Simulation summary

compound; space group; method; Voigt–Reuss–Hill shear modulus [GPa]; Young's modulus E in the Hill approximation [GPa]; C11 [GPa]; C12 [GPa]; C13 [GPa]; C33 [GPa]
TaW7; P4/mmm; PET-OMAD-S (machine-learned potential); 111.3; 294.9; 429.8; 198.8; 209.4; 419.8